Simulation summary

Rh (001) bonded to WO3 (−101)
functional: r2SCAN+rVV10 with HSE06 band edges
electron barrier: 0.0736 eV

amorphous Ta2Ti2O9 on GaN
functional: r²SCAN
remark: a learned potential made the glass
insulator density: 5.25 g/cm³
insulator's optical permittivity: 4.21

cubic BaSnO3 (110)/orthorhombic BiInO3 (010) stack, coincidence cell 2
functional: r2SCAN+rVV10 with HSE06 band edges
valence offset (film less substrate): -0.864 eV
conduction offset (film less substrate): -2.12 eV

tetragonal PbClF (001) on an orthorhombic PbZrO3 (001) substrate
functional: r2SCAN+rVV10
work of separation: 0.946 J/m²
shortest distance across: 2.37 Å
interface dipole: 1.48 eV